Within r2SCAN meta-GGA, a Zn atom (bonded to 4 O; 3.36 Å from the defect) at interstitial H (charge +1; as a hydroxyl; nearest metals Ga at 2.2 Å, Ga at 2.4 Å, Zn at 2.5 Å, In at 3.0 Å and In at 3.0 Å) in a-In–Ga–Zn–O with cation ratio In:Ga:Zn = 3:2:1 (remark: such values missed their lab check; a learned potential made the glass) is found to have a ⁶⁷Zn C_Q of -20.3 MHz and a η_Q of 0.20. Within LAK on r2SCAN geometries, a Zn atom (bonded to 4 O; 3.00 Å from the defect) (the higher in coupling of 2 such) at interstitial H (charge -1; as a hydroxyl; nearest metals In at 2.5 Å, In at 2.5 Å, Zn at 2.9 Å, In at 2.9 Å and Zn at 3.0 Å) in a-In–Ga–Zn–O with cation ratio In:Ga:Zn = 2:1:3 (remark: such values missed their lab check; a learned potential made the glass; metals trap two of the electrons, and in HSE06 such forms are almost never as stable as charge +1; includes a lasting rearrangement of the glass) is found to have a ⁶⁷Zn C_Q of 27.9 MHz. A Zn atom (bonded to 4 O; 2.59 Å from the defect) at interstitial H (charge -1; as H on metal; nearest metals Zn at 1.7 Å, Ga at 1.7 Å, Zn at 2.6 Å, Ga at 3.2 Å and In at 3.3 Å) in a-In–Ga–Zn–O with cation ratio In:Ga:Zn = 1:1:2 was studied in LAK on r2SCAN geometries (remark: such values missed their lab check; a learned potential made the glass; usually not the lowest form at this charge; includes a lasting rearrangement of the glass), where its ⁶⁷Zn C_Q equals 23.6 MHz. A Zn atom (bonded to 4 O; 3.09 Å from the defect) at an O vacancy holding one H (charge +1; as H on metal; the missing O was bonded to 1 Ga and 3 Zn; nearest metals Zn at 1.9 Å, Ga at 2.0 Å, Zn at 2.0 Å, Zn at 2.4 Å and Zn at 3.1 Å) in a-GaZnO (Ga:Zn = 1:5) was studied in HSE06 on r2SCAN geometries (remark: such values missed their lab check; a learned potential made the glass), where its ⁶⁷Zn C_Q equals 19.7 MHz. Within LAK on r2SCAN geometries, a Zn atom (neighbours O at 1.91, 1.97 and 2.05 Å; H at 1.87 Å; nearest metal Zn at 3.12 Å; 1.87 Å from the defect) at an O vacancy holding one H (charge +1; as H on metal; the missing O was bonded to 2 In and 2 Zn; nearest metals Zn at 1.9 Å, In at 2.0 Å, Zn at 2.3 Å, In at 2.4 Å and Ga at 3.4 Å) in a-InGaZnO₄ cooled at a rate of 3 × 10¹² K/s (remark: such values missed their lab check; a learned potential made the glass) is found to have a ⁶⁷Zn C_Q of -26.0 MHz and a η_Q of 0.41. Within HSE06 on r2SCAN geometries, a Zn atom (bonded to 4 O at 1.92 to 1.95 Å) in a-GaZnO (Ga:Zn = 5:1) (defect-free, quenched sample 8) (remark: such values missed their lab check; a learned potential made the glass) is found to have a ⁶⁷Zn C_Q of 13.2 MHz. A Zn atom (bonded to 4 O; 3.79 Å from the defect) at an O vacancy holding two H (charge +2; as one H on metal and a hydroxyl; the missing O was bonded to 2 In and 2 Zn; nearest metals In at 2.1 Å, Zn at 2.1 Å, Zn at 2.4 Å, In at 2.8 Å and Zn at 3.0 Å) in a-InZnO (In:Zn = 1:2) was studied in LAK on r2SCAN geometries (remark: such values missed their lab check; a learned potential made the glass; the sign means little, as η is near 1), where its ⁶⁷Zn C_Q equals -16.3 MHz. Within HSE06 on r2SCAN geometries, a Zn atom (bonded to 5 O at 1.95 to 2.33 Å) in a-GaZnO (Ga:Zn = 1:1) (defect-free, quenched sample 6) (remark: such values missed their lab check; a learned potential made the glass) is found to have a ⁶⁷Zn C_Q of 16.5 MHz. Within HSE06 on r2SCAN geometries, a Zn atom (bonded to 5 O at 1.92 to 2.27 Å) in a-InZnO (In:Zn = 2:1) (defect-free, quenched sample 4) (remark: such values missed their lab check; a learned potential made the glass) is found to have a ⁶⁷Zn C_Q of -25.7 MHz. Within r2SCAN meta-GGA, a Zn atom (bonded to 4 O at 1.89 to 2.12 Å) in a-GaZnO (Ga:Zn = 2:1) (defect-free, quenched sample 5) (remark: such values missed their lab check; a learned potential made the glass) is found to have a ⁶⁷Zn C_Q of 24.5 MHz and a η_Q of 0.52. Within LAK on r2SCAN geometries, a Zn atom (bonded to 4 O; 3.34 Å from the defect) at an O vacancy (charge +2; the missing O was bonded to 4 Zn; nearest metals Zn at 2.2 Å, Zn at 2.6 Å, Zn at 2.8 Å, Ga at 3.1 Å and Zn at 3.3 Å) in amorphous Ga-Zn oxide (Ga:Zn = 1:2) (remark: such values missed their lab check; a learned potential made the glass; includes a lasting rearrangement of the glass) is found to have a ⁶⁷Zn C_Q of 18.4 MHz. A Zn atom (bonded to 4 O; 3.56 Å from the defect) at an O vacancy (charge 0; the missing O was bonded to 2 In and 2 Zn; nearest metals Zn at 1.7 Å, In at 1.9 Å, In at 2.3 Å, Zn at 2.3 Å and Zn at 2.9 Å) in a-InZnO (In:Zn = 1:5) was studied in HSE06 on r2SCAN geometries (remark: such values missed their lab check; a learned potential made the glass; it may ionize in a larger cell), where its ⁶⁷Zn C_Q equals 19.0 MHz. Within r2SCAN meta-GGA, a Zn atom (bonded to 4 O; 3.23 Å from the defect) at interstitial H (charge -1; as a hydroxyl; nearest metals Zn at 2.6 Å, Zn at 2.7 Å, Ga at 2.7 Å, In at 2.8 Å and Ga at 2.9 Å) in a-In–Ga–Zn–O with cation ratio In:Ga:Zn = 1:3:2 (remark: such values missed their lab check; a learned potential made the glass; metals trap two of the electrons, and in HSE06 such forms are almost never as stable as charge +1) is found to have a ⁶⁷Zn C_Q of 13.4 MHz and a η_Q of 0.81. Within r2SCAN meta-GGA, a Zn atom (bonded to 4 O at 1.93 to 2.00 Å) in a-In–Ga–Zn–O with cation ratio In:Ga:Zn = 1:4:1 (defect-free, quenched sample 4) (remark: such values missed their lab check; a learned potential made the glass) is found to have a ⁶⁷Zn C_Q of -19.0 MHz and a η_Q of 0.26. Within r2SCAN meta-GGA, a Zn atom (bonded to 4 O; 2.68 Å from the defect) at an O vacancy with one H 3.6 Å away (charge -1; as H on metal; the missing O was bonded to 2 In and 2 Zn; the metals nearest to the vacant site are In at 1.8 Å, In at 2.1 Å, Zn at 2.3 Å, Zn at 2.4 Å and In at 3.5 Å) in a-In–Ga–Zn–O with cation ratio In:Ga:Zn = 1:1:4 (remark: such values missed their lab check; a learned potential made the glass; it may ionize in a larger cell; metals trap two of the electrons, and in HSE06 such forms are almost never as stable as charge +1; the sign means little, as η is near 1) is found to have a ⁶⁷Zn C_Q of -20.1 MHz and a η_Q of 0.97. Within r2SCAN meta-GGA, a Zn atom (bonded to 4 O; 2.83 Å from the defect) at an O vacancy with one H 2.5 Å away (charge -1; as H on metal; the missing O was bonded to 1 In and 3 Zn; the metals nearest to the vacant site are Zn at 1.5 Å, Zn at 1.7 Å, In at 2.1 Å, Zn at 2.1 Å and Zn at 3.1 Å) in amorphous In-Zn oxide (In:Zn = 1:3) (remark: such values missed their lab check; a learned potential made the glass; it may ionize in a larger cell; metals trap two of the electrons, and in HSE06 such forms are almost never as stable as charge +1) is found to have a ⁶⁷Zn C_Q of 21.8 MHz and a η_Q of 0.57. Within r2SCAN meta-GGA, a Zn atom (bonded to 4 O at 1.94 to 2.09 Å) in a-In–Ga–Zn–O with cation ratio In:Ga:Zn = 1:3:6 (defect-free, quenched sample 6) (remark: such values missed their lab check; a learned potential made the glass) is found to have a ⁶⁷Zn C_Q of 21.3 MHz and a η_Q of 0.66. Within LAK on r2SCAN geometries, a Zn atom (bonded to 4 O; 3.92 Å from the defect) at interstitial H (charge -1; as a hydroxyl; nearest metals Zn at 2.4 Å, In at 2.5 Å, Zn at 2.6 Å, Zn at 3.0 Å and In at 3.0 Å) in amorphous In-Ga-Zn oxide (In:Ga:Zn = 2:1:2) (remark: such values missed their lab check; a learned potential made the glass; it may ionize in a larger cell; metals trap two of the electrons, and in HSE06 such forms are almost never as stable as charge +1; includes a lasting rearrangement of the glass) is found to have a ⁶⁷Zn C_Q of 39.8 MHz. A Zn atom (bonded to 4 O; 2.83 Å from the defect) at interstitial H (charge -1; as a hydroxyl; nearest metals Zn at 2.3 Å, Zn at 2.4 Å, Ga at 2.6 Å, Zn at 2.8 Å and Ga at 3.1 Å) in amorphous In-Ga-Zn oxide (In:Ga:Zn = 1:2:1) was studied in LAK on r2SCAN geometries (remark: such values missed their lab check; a learned potential made the glass; metals trap two of the electrons, and in HSE06 such forms are almost never as stable as charge +1), where its ⁶⁷Zn C_Q equals 20.6 MHz. A Zn atom (bonded to 4 O at 1.91 to 2.05 Å) in a-InZnO (In:Zn = 1:1) (defect-free, quenched sample 7) was studied in HSE06 on r2SCAN geometries (remark: such values missed their lab check; a learned potential made the glass), where its ⁶⁷Zn C_Q equals 26.6 MHz. A Zn atom (bonded to 4 O at 1.92 to 2.01 Å) in amorphous In-Ga-Zn oxide (In:Ga:Zn = 2:3:1) (defect-free, quenched sample 6) was studied in r2SCAN meta-GGA (remark: such values missed their lab check; a learned potential made the glass), where its ⁶⁷Zn C_Q equals -17.9 MHz and its η_Q equals 0.75. A Zn atom (bonded to 5 O; 3.71 Å from the defect) at an O vacancy holding one H (charge -1; as H on metal; the missing O was bonded to 4 In; nearest metals In at 1.9 Å, In at 2.0 Å, In at 2.3 Å, In at 2.9 Å and Zn at 3.7 Å) in amorphous In-Zn oxide (In:Zn = 5:1) was studied in r2SCAN meta-GGA (remark: such values missed their lab check; a learned potential made the glass; it may ionize in a larger cell; metals trap two of the electrons, and in HSE06 such forms are almost never as stable as charge +1; the sign means little, as η is near 1), where its ⁶⁷Zn C_Q equals 17.2 MHz and its η_Q equals 0.95.